First-principles data

## Na<sub>3</sub>RhO<sub>4</sub> (I4/mmm)
MACE-MPA-0 (machine-learned potential) results
elastic constant C<sub>44</sub>: 4.61 GPa
VRH Poisson's ratio: 0.338

## AgCuCdSiSe<sub>4</sub> (I-4)
WC results
V/N: 23.5 Å³ per atom

## Ga<sub>2</sub>Al<sub>2</sub>NP<sub>3</sub> (Cm), +2% biaxial strain in the (100) plane
WC results
calculated bandgap: 0.46 eV

## Tl<sub>2</sub>CdGeS<sub>4</sub> (I-42m)
GGA-PBEsol results
remark: doubtful
mean clamped-ion dielectric constant: 8.270
long-wavelength index of refraction (isotropic average): 2.876

## Y<sub>4</sub>SeO<sub>2</sub> (R-3m), -0.5% biaxial strain in the (11-20) plane
PET-OMat-S (machine-learned potential) results
strain energy: 0.502 meV atom⁻¹
average in-plane normal stress (+ tensile, − compressive): -0.842 GPa

## Al3NbMo4 (P4/mmm)
r²SCAN results
density of states within about 0.2 eV of the Fermi energy: 0.600 states/eV per atom

## Y<sub>2</sub>CoMnCSi<sub>2</sub> (Cm), -2% uniaxial strain along [001]
SevenNet-0 (machine-learned potential) results
strain energy: 2.571 meV atom⁻¹
stress along the uniaxial loading direction (positive for tension): -2.580 GPa

## sodium tantalum oxide (Cmmm)
EV93 results
conduction-band effective mass: 0.53 m0

## half-Heusler HfPtPb
GLLB-SC results
reciprocal of the direction-averaged inverse hole effective mass: 0.237 m0

## C<sub>18</sub>H<sub>12</sub>As<sub>4</sub> (P-1)
optB88-vdW results
remark: doubtful: it includes the strain energy of another functional's geometry
formation energy: 0.22 eV atom⁻¹

## C<sub>6</sub>H<sub>12</sub>O<sub>6</sub>Re<sub>2</sub>S<sub>2</sub> (P-1), at 4 GPa
rVV10 results
remark: doubtful
conduction-band effective mass: 2.29 m0

## CaLaPd<sub>2</sub>As<sub>2</sub> (P-3m1), -2.25% biaxial strain in the (0001) plane
HSE results
calculated bandgap: 0.00 eV